First-principles data

SrY$_{2}$S$_{3}$ (space group Immm, orthorhombic)
functional: WC
remark: doubtful: it includes the strain energy of another functional's geometry
energy relative to the P-3m1 (form 1) structure: 30.06 meV/atom